DFT results

| Compound | Space group | System | Functional | Remark | Result |
|---|---|---|---|---|---|
| HfZrO4 | Pc | Al on Zr's site next to Y on Zr's site, an ordered alloy, in its lowest form at each charge | r2SCAN | not checked against measurements | Ω<sub>rel</sub> at q = 0 5.8 Å3; formation energy sensitivity to equibiaxial tensile strain in the (001) plane for the defect with charge 0, ∂E<sub>form</sub>/∂ε -58 meV/%; strain coefficient of the formation energy for uniaxial stress along [100], tension positive, charge state q = 0 -6 meV/% |
| alpha-quartz SiO<sub>2</sub> | #154 | S<sub>O</sub>-Al<sub>Si</sub> complex, most favourable atomic arrangement for each defect charge | DD-r²SCAN | not checked against measurements | relaxation volume of the defect with charge +1, electron chemical potential at the VBM 0.4 Å3; Ω<sub>rel</sub> for q = +1 with E<sub>F</sub> at the conduction-band minimum 21.0 Å3; linear strain dependence of the formation energy under in-plane biaxial tension on (001), defect charge +1, Fermi level pinned at the valence band edge 41 meV/%; dE_f/dε for uniaxial stress ∥ [100] (ε > 0 in tension, q = +1, E<sub>F</sub> = E<sub>VBM</sub>, min. over orientations) -75 meV/%; max. dE_f/dε over orientations (uniaxial stress ∥ [100], tensile ε > 0, q = +1, E<sub>F</sub> = E<sub>VBM</sub>) 73 meV/% |
| GaAs | - | Be<sub>i</sub> defect, most stable configuration on the diffusion path | HSE06 | the same calculation in r2SCAN missed its lab check | relaxation volume of the defect with charge +2, electron chemical potential at the VBM 10.9 Å3; Ω<sub>rel</sub> for q = +2 with E<sub>F</sub> at the conduction-band minimum 48.4 Å3 |
| quartz-type GeO<sub>2</sub> | - | Va<sub>O</sub>-F<sub>O</sub> complex, most favourable atomic arrangement for each defect charge | r2SCAN | not checked against measurements | relaxation volume of the defect with charge +1, electron chemical potential at the VBM -10.5 Å3; Ω<sub>rel</sub> for q = +1 with E<sub>F</sub> at the conduction-band minimum -3.8 Å3; linear strain dependence of the formation energy under in-plane biaxial tension on (001), defect charge +1, Fermi level pinned at the valence band edge 52 meV/%; dE_f/dε for uniaxial stress ∥ [100] (ε > 0 in tension, q = +1, E<sub>F</sub> = E<sub>VBM</sub>, min. over orientations) 7 meV/%; max. dE_f/dε over orientations (uniaxial stress ∥ [100], tensile ε > 0, q = +1, E<sub>F</sub> = E<sub>VBM</sub>) 34 meV/% |